First-principles data

BaSr₂CaS₄ (P2/m, No. 10); DFT-PBEsol; enthalpy of formation -2.16 eV/atom